Calculated properties

1. monoclinic BCu2S3 (Cc): r2SCAN meta-GGA √⟨u_a²⟩ of S at 298 K 0.079 Å, rms displacement u_rms of S along [010] at T = 298 K 0.078 Å, root-mean-square displacement of sulfur along the c axis at 298 K 0.080 Å
2. rhombohedral GdO2Rb (R-3m): r2SCAN and HSE06 static k value 16.2